First-principles data

formula; case; theory; remark; result
native oxide of tungsten, modeled as amorphous WO3 with 4.1 OH per nm²; "reaction [C4H12NSi]H* + MoCl5 → [C4H12NSi]MoCl4* + HCl at a full inhibitor layer of bis(dimethylamino)dimethylsilane (bound by SiMe2(NMe2)2 + 2 H* → SiC4H13N* + C2H7N; 2.0 per nm²), in-plane cell area 1.46 nm², pressure of the gas 10 Pa"; transition-state theory on rev-vdW-DF2//r2SCAN+rVV10; "not checked against measurements; one patch of a glass that a learned potential made; other bonds change too; the reference layer relaxed to a lower form; with estimated vibrations"; "Arrhenius activation energy referenced to the adsorbed state at 400 °C 0.21 eV; log10 k_fwd (k_fwd in s⁻¹, adsorbed reactant) at 400 °C 11.1; decadic logarithm of the reaction probability per incident molecule at 400 °C -2.0"
NH2/NH-terminated amorphous Si3N4 (4.3 NH2/nm², 4.3 NH/nm²); "reaction N-H* + Hf(NEtMe)4 → N-Hf(NEtMe)3* + HNEtMe (Hf(NEtMe)4 = tetrakis(ethylmethylamido)hafnium) at a full inhibitor layer of acetylacetone (enol) (bound by Hacac + NH2* → C5H7O2* + NH3; 3.4 per nm²), less one molecule per cell,, in-plane cell area 1.16 nm², pressure of the gas 10 Pa"; transition-state theory on ωB97M-V//r2SCAN+rVV10; "not checked against measurements; crowded by its periodic images; from a constrained structure, not a true saddle; its edge-sharing tetrahedra may be unusually reactive; one patch of a glass that a learned potential made; the slab has a lower form; with estimated vibrations"; "Arrhenius activation energy referenced to the adsorbed state at 250 °C 2.42 eV; log10 k_fwd (k_fwd in s⁻¹, adsorbed reactant) at 250 °C -10.2"
methylated amorphous SiO2 (a model of SiOCH), with 2.8 Si-CH3 and 1.4 OH per nm²; "reaction O-H* + Ru(EtCp)2 → O-Ru(EtCp)* + EtCpH (Ru(EtCp)2 = bis(ethylcyclopentadienyl)ruthenium) at a full inhibitor layer of butyl(dimethylamino)dimethylsilane (bound by SiMe2(nBu)(NMe2) + H* → SiC6H15* + C2H7N; 0.7 per nm²), 1.45 nm² cell, gas at 10 Pa"; transition-state theory on ωB97M-V//r2SCAN+rVV10; "not checked against measurements; one patch of a glass that a learned potential made; the slab may have a lower form; with estimated vibrations"; "Arrhenius activation energy referenced to the adsorbed state at 250 °C 2.86 eV; log10 k_fwd (k_fwd in s⁻¹, adsorbed reactant) at 250 °C -14.3; log10 of the back-reaction rate constant in s⁻¹ at 250 °C 6.1; Arrhenius activation energy for desorption of the gaseous product at 250 °C 1.42 eV; base-10 logarithm of the product desorption rate constant in s⁻¹ at 250 °C 5.6; decadic logarithm of the reaction probability per incident molecule at 250 °C -26.7"
clean TiN(100); "reaction Ru(tmm)(CO)3 → Ru(tmm)(CO)2* + CO* (Ru(tmm)(CO)3 = tricarbonyl(trimethylenemethane)ruthenium) at a full inhibitor layer of N,N-dimethylaniline (bound by PhNMe2 → C8H10N* + ½ H2; 2.2 per nm²), in-plane cell area 1.78 nm², pressure of the gas 10 Pa"; transition-state theory on r2SCAN+rVV10; "not checked against measurements; its electronic state is in doubt; with estimated vibrations"; "Arrhenius activation energy referenced to the adsorbed state at 250 °C 1.90 eV; log₁₀ of the Arrhenius prefactor for the surface reaction starting from the adsorbed state, in s⁻¹, at 250 °C 11.3; log10 k_fwd (k_fwd in s⁻¹, adsorbed reactant) at 250 °C -7.0; log₁₀ of the forward reaction rate per surface site (s⁻¹) at 250 °C, back reaction ignored -15.7"
clean molybdenum (110) surface; "reaction [C6H5N]H* + InMe3 → [C6H5N]InMe2* + CH4 (InMe3 = trimethylindium) at a full inhibitor layer of aniline (bound by aniline → C6H6N* + ½ H2; 2.6 per nm²), in-plane cell area 1.54 nm², pressure of the gas 10 Pa"; transition-state theory on rev-vdW-DF2//r2SCAN+rVV10; "not checked against measurements; its electronic state is in doubt; with estimated vibrations"; "Arrhenius activation energy referenced to the adsorbed state at 250 °C 1.31 eV; log10 k_fwd (k_fwd in s⁻¹, adsorbed reactant) at 250 °C -1.9"
amorphous Al2O3 with 7.2 OH/nm²; "reaction O-H* + Mo(NMe2)4 → O-Mo(NMe2)3* + HNMe2 (Mo(NMe2)4 = tetrakis(dimethylamido)molybdenum) at a full inhibitor layer of bis(dimethylamino)dimethylsilane (bound by SiMe2(NMe2)2 + H* → SiC4H12N* + C2H7N; 1.8 per nm²), in-plane cell area 1.11 nm², pressure of the gas 10 Pa"; transition-state theory on HSE06-D3(BJ)//r2SCAN+rVV10; "not checked against measurements; from a constrained structure, not a true saddle; one patch of a glass that a learned potential made; the slab has a lower form; with estimated vibrations"; "Arrhenius activation energy referenced to the adsorbed state at 250 °C 0.95 eV; log10 k_fwd (k_fwd in s⁻¹, adsorbed reactant) at 250 °C 0.2; decadic logarithm of the reaction probability per incident molecule at 250 °C -13.0"
monoclinic ZrO2(-111), hydroxylated (4.5 bridging OH per nm²); "reaction O-[C3H9Si]* + MoO2Cl2 → O-MoO2Cl* + [C3H9Si]Cl at a full inhibitor layer of (dimethylamino)trimethylsilane (bound by SiMe3(NMe2) + H* → SiC3H9* + C2H7N; 3.0 per nm²), in-plane cell area 1.33 nm², pressure of the gas 10 Pa"; transition-state theory on optB88-vdW//r2SCAN+rVV10; "not checked against measurements; from a constrained structure, not a true saddle; the top may be a constrained point on the way into the layer; with estimated vibrations"; "Arrhenius activation energy referenced to the adsorbed state at 400 °C 1.01 eV; log10 k_fwd (k_fwd in s⁻¹, adsorbed reactant) at 400 °C 3.4; log10 of the back-reaction rate constant in s⁻¹ at 400 °C -0.2; decadic logarithm of the reaction probability per incident molecule at 400 °C -11.2"
amorphous TiO2 with 4.1 OH/nm²; "reaction O-H* + Hf(NMe2)4 → O-Hf(NMe2)3* + HNMe2 (Hf(NMe2)4 = tetrakis(dimethylamido)hafnium) at a full inhibitor layer of butanethiol (bound by BuSH + OH* → C4H9S* + H2O; 2.7 per nm²), less one molecule per cell,, in-plane cell area 1.46 nm², pressure of the gas 10 Pa"; transition-state theory on optB88-vdW//r2SCAN+rVV10; "not checked against measurements; from a constrained structure, not a true saddle; one patch of a glass that a learned potential made; the true top may be higher; with estimated vibrations"; "Arrhenius activation energy referenced to the adsorbed state at 250 °C 0.35 eV; log10 k_fwd (k_fwd in s⁻¹, adsorbed reactant) at 250 °C 9.7; log10 of the back-reaction rate constant in s⁻¹ at 250 °C 4.4; decadic logarithm of the reaction probability per incident molecule at 250 °C 0.0"